amorphous InGaZnO4 (cooled at 3 K/ps), Zn atom (bonded to 4 O; 2.72 Å from the defect) at interstitial H (charge -1; as H on metal; nearest metals Zn at 1.6 Å, Zn at 1.9 Å, In at 2.5 Å, Zn at 2.7 Å and In at 2.8 Å) | DFT (r2SCAN) (remark: such values missed their lab check; a learned potential made the glass; usually not the lowest form at this charge; includes a lasting rearrangement of the glass) | quadrupole coupling C_Q of ⁶⁷Zn: 11.7 MHz | field-gradient asymmetry η: 0.51